Q: What does B2GP-PLYP-D3(BJ)//ωB97X-D3(BJ) give for the gas-phase dissociative electron attachment e⁻ + WPhF5 → WF5⁻ + Ph (remark: not checked against measurements)?
A: The thermochemical threshold energy at 0 K is 0.41 eV.

Task: estimate the B2GP-PLYP-D3(BJ)//ωB97X-D3(BJ) result for the gas-phase dissociative electron attachment e⁻ + GeMe(NH2)2 → GeMe(NH2) + NH2⁻ (remark: not checked against measurements).
Answer: thermochemical threshold energy at 0 K 1.24 eV

Q: What does B2GP-PLYP-D3(BJ)//ωB97X-D3(BJ) give for the gas-phase electron-impact reaction e + Fe(O2CH) → Fe + O2CH⁺ + 2e with rearrangement of the cation (remark: not checked against measurements; a ground state's spin is unsure)?
A: The thermochemical threshold energy at 0 K is 11.18 eV.

Task: estimate the CCSD(T)//ωB97X-D3(BJ) result for the NbH2 + H⁺ + 2e⁻ channel in the electron ionization of gas-phase NbH3 (remark: not checked against measurements; a structure keeps a stray imaginary mode).
Answer: thermochemical threshold energy at 0 K 16.33 eV